First-principles data

transition-state theory on optB88-vdW//r²SCAN+rVV10 predicts that trichloro(cyclopentadienyl)hafnium adsorbed on a full inhibitor layer of aniline (bound by aniline → C6H6N* + ½ H2; 2.7 per nm²), less one molecule per cell, on bare W(110) surface (simulation cell cross-section 1.48 nm²) (remark: not checked against measurements; with estimated vibrations) has a Arrhenius activation energy of molecular desorption (250 °C) of 1.43 eV, a log10 of the rate constant of molecular desorption in s⁻¹ (150 °C) of 1.6, a log10 of the rate constant of molecular desorption in s⁻¹ (250 °C) of 4.9 and a log10 of the rate constant of molecular desorption in s⁻¹ (350 °C) of 7.1.
r²SCAN+rVV10 gives (cyclopentadienyl)trimethoxohafnium adsorbed on amorphous-like RuO₂ layer on Ru(0001) with 3.8 surface OH per nm² (modelling Ru's native oxide) (simulation cell cross-section 1.57 nm²) (remark: not checked against measurements; includes a change of the surface's moments; includes a rearrangement of the surface; one patch of a glass that a learned potential made) a molecular adsorption energy (negative if bound) of -2.64 eV.
r²SCAN+rVV10 gives Mo(CO)6 adsorbed on a full inhibitor layer of butyltrihydroxysilane (bound by Si(nBu)(OH)3 → SiC4H11O3* + ½ H2; 5.2 per nm²) on bare Mo(110) surface (simulation cell cross-section 1.54 nm²) (remark: not checked against measurements; the reference layer relaxed to a lower form) a molecular adsorption energy (negative if bound) of -0.39 eV.
transition-state theory on rev-vdW-DF2//r²SCAN+rVV10 (no better than guessing on published processes) predicts that the initial uptake of (cyclopentadienyl)trimethoxohafnium with no inhibitor on bare copper(111) versus amorphous SiO₂, OH coverage 4.1 nm⁻² (precursor pressure at the surface 10 Pa) (remark: this method missed its lab check on sticking probabilities; first steps on ideal surfaces, not a film's selectivity; one patch of a glass that a learned potential made; the limits are for a further step that takes 1 s or no time; the slab has a lower form; this approach missed its lab check on selectivity) has a lower limit of log10 of the uptake rate on Cu(111) over that on SiO2 (350 °C) of -7.0.
transition-state theory on HSE06-D3(BJ)//r²SCAN+rVV10 predicts that bis(N,N'-diisopropylacetamidinato)cobalt adsorbed on amorphous SiO₂ with a methylated surface, used as a model of SiOCH, having 2.8 Si-CH₃ and 1.4 OH per square nanometer (1.45 nm² slab cell, gas phase at 10 Pa) (remark: not checked against measurements; one patch of a glass that a learned potential made; the slab may have a lower form) has a log10 of the equilibrium fractional coverage by the intact molecule, ignoring reactions (250 °C) of -5.4.
r²SCAN+rVV10 predicts that the reaction [C6H5N]H* + HfCp(OMe)3 → [C6H5N]Hf(C5H5)(OMe)2* + MeOH (HfCp(OMe)3 = (cyclopentadienyl)trimethoxohafnium) at a full inhibitor layer of aniline (bound by aniline → C6H6N* + ½ H2; 5.4 per nm²), less one molecule per cell, on bare Cu(111) (1.48 nm² cell) has a Bader charge of the reacting N atom at the transition state of -1.44 e, a Bader charge of the reacting H atom at the transition state of 0.56 e, a Bader charge of the reacting Hf atom at the transition state of 2.54 e and a Bader charge of the reacting O atom at the transition state of -1.23 e.
transition-state theory on rev-vdW-DF2//r²SCAN+rVV10 predicts that the reaction Ru(EtCp)2 → C14H17Ru* + H* (by C-H scission; Ru(EtCp)2 = bis(ethylcyclopentadienyl)ruthenium) at a full inhibitor layer of butylphosphonic acid (bound by BuPO3H2 + OH* → PC4H10O3* + H2O; 3.4 per nm²) on amorphous MoO₃ with 4.1 OH/nm² (model of the native oxide on Mo) (1.46 nm² slab cell, gas phase at 10 Pa) (remark: not checked against measurements; a structure isn't fully relaxed; from a constrained structure, not a true saddle; one patch of a glass that a learned potential made; the product can fall back, so it assumes a further step that takes 1 s; with estimated vibrations) has a log10 of the net rate per site in s⁻¹, ignoring competing reactions (350 °C) of -17.6.
ωB97M-V//r²SCAN+rVV10 gives the reaction O-[C3H9Si]* + InMe3 → O-InMe2* + [C3H9Si]Me (InMe3 = trimethylindium) at a full inhibitor layer of (dimethylamino)trimethylsilane (bound by SiMe3(NMe2) + H* → SiC3H9* + C2H7N; 2.5 per nm²) on amorphous HfO₂ with 6.7 OH per 100 Å² of surface (simulation cell cross-section 1.19 nm²) (remark: not checked against measurements; from a constrained structure, not a true saddle; one patch of a glass that a learned potential made) a transition-state energy (relative to the separated reactants) of 0.84 eV and an activation barrier (from the adsorbed state) of 1.73 eV.